With PW6B95-D3(BJ)//ωB97X-D3(BJ), we obtain for gaseous Ni(CH3NC(CH3)NCH2)(Me-amd) (Me-amd: N,N'-dimethylacetamidinate) (remark: spin-contaminated) an energy of the quartet relative to the doublet of 34.2 kJ/mol.